DFT-r2SCAN run on BaCu2ZrS4 (No. 7) finished: enthalpy of formation = -1.3 eV per atom
DFT-r2SCAN run on Li2Mn2O3 (No. 139) finished: enthalpy of formation = -1.9 eV per atom
r2SCAN+rVV10 run on Hg3CdSe4 (No. 121) finished: enthalpy of formation = -0.3 eV per atom
DFT-PBE run on AlCrF5 (C2/c) finished: enthalpy of formation = -3.0 eV per atom
DFT-r2SCAN run on CsCaSbSe4 (No. 4) finished: enthalpy of formation = -1.1 eV per atom
DFT-r2SCAN run on Ti9N (P6322) finished: enthalpy of formation = -0.4 eV per atom
r2SCAN+rVV10 run on Rb2HgGeTe4 (No. 121) finished: enthalpy of formation = -0.6 eV per atom
DFT-PBE run on HfMn6Ga2Ge4 (No. 191) finished: enthalpy of formation = -0.2 eV per atom
r2SCAN+U run on Ac2MnPdO6 (No. 12) finished: enthalpy of formation = -2.6 eV per atom
DFT-r2SCAN run on LuMgAu (No. 189) finished: enthalpy of formation = -0.7 eV per atom
r2SCAN+U+rVV10 run on WNCl2 (No. 63) finished: enthalpy of formation = -0.6 eV per atom
r2SCAN+U run on Li7Fe6O12F (No. 148) finished: enthalpy of formation = -2.0 eV per atom